Calculated properties

beta-Ti3Au, tungsten replacing gold (W_Au), 12.5% W by HSE06 -> DOS near EF (about ±0.4 eV) 0.748 states/eV per atom